Calculated properties

Boltzmann equation in r2SCAN+U, with Ge's mass set to 180.9 predicts that nickel orthogermanate (space group Fd-3m, no. 227) (temperature: 600, mass of: Ge, mass: 180.9) has a mean width of the phonons, as a share of their frequency, at 600 K by the Boltzmann equation in r2SCAN+U, with one element's mass changed of 2.24 %, a share of the lattice thermal conductivity that is tunnelling between modes at 600 K by the Boltzmann equation in r2SCAN+U, with one element's mass changed of 3.98 %, a share of the heat-carrying phonons' scattering that is by four-phonon collisions at 600 K by the Boltzmann equation in r2SCAN+U, with one element's mass changed of 6.8 % and a free path beyond which half of the heat is carried at 600 K by the Boltzmann equation in r2SCAN+U, with one element's mass changed of 101.1 nm.
Boltzmann equation in r2SCAN+U, with Mg's mass set to 87.6 predicts that MgNi4O8 (space group R-3m) (temperature: 600, mass of: Mg, mass: 87.6) has a mean width of the phonons, as a share of their frequency, at 600 K by the Boltzmann equation in r2SCAN+U, with one element's mass changed of 1.69 %, a share of the lattice thermal conductivity that is tunnelling between modes at 600 K by the Boltzmann equation in r2SCAN+U, with one element's mass changed of 5.73 %, a share of the heat-carrying phonons' scattering that is by four-phonon collisions at 600 K by the Boltzmann equation in r2SCAN+U, with one element's mass changed of 8.7 % and a free path beyond which half of the heat is carried at 600 K by the Boltzmann equation in r2SCAN+U, with one element's mass changed of 18.0 nm.